Computed values

TaBiBa2O6 [C2/m, No. 12]; DFT (PBE); atomic volume: 16.1 Å3/atom
Zr (zirconium), thin film exposing the (0001) face, around 13 Å in thickness; DFT (PBEsol); cell length a: 3.181 Å; average nearest-neighbor distance ⟨dNN⟩: 3.050 Å; vertical height h between the lowest and highest atoms: 10.01 Å
OsCaSrH6(110) [F-43m, No. 216], slab thickness = 10.4 Å; HSE06@PBE; computed band gap: 3.05 eV
InSe (indium monoselenide) [R3m, No. 160], free-standing 2D crystal, number of layers: 2; HSE06@PBE; VBM depth below vacuum: 6.00 eV
ordered W0.4Mo0.6 [C2/m, No. 12]; EAM (force field); atomic volume: 15.8 Å3/atom
PtGe2 [Pnnm], (010) surface, 6.2 Å film; optB88-vdW; γ_surf: 1.12 J m-2
Ge2Si [P3m1, No. 156], neutral V_Ge defect (next to 1 Ge and 3 Si), in the germanium-rich limit, using a cell of 24 atoms; SevenNet-l3i5 (machine-learned potential); formation energy: 1.68 eV
IrRu3O8 [P2/m, No. 10]; r2SCAN meta-GGA; enthalpy of formation: -1.16 eV/atom
rock-salt hafnium nitride(001) [Fm-3m, No. 225], slab thickness = 9.1 Å; PET-MAD-S 1.6 (machine-learned potential); γ_surf: 1.42 J m-2
Pb2Ru(100) [P42/mnm, No. 136], slab thickness = 6.7 Å; r2SCAN+SOC; density of electronic states g(E) within roughly 0.2 eV on either side of the Fermi level: 0.472 states/eV per atom
Pb6S3SeTe2(110) [P2/m, No. 10], slab thickness = 7.6 Å; DFT (PBE); average nearest-neighbor distance ⟨dNN⟩: 2.803 Å; distance between the top and bottom atomic planes of the slab: 7.317 Å; minimum interatomic distance: 2.677 Å
LiBr (lithium bromide) [I4/mmm, No. 139], with +2% equibiaxial strain applied parallel to (001); DFT (PBE); cell length a: 3.973 Å; length of lattice vector c: 5.429 Å